Simulation summary

We ran SevenNet-l3i5 (machine-learned potential) on Sn7GeSi6C2 [Pm] and found that its mean atomic volume is 24 Å³ per atom.
When iron niobium fluoride (FeNbF6) [Fm-3m] is calculated with r²SCAN, the lattice parameter a is 7.994 Å.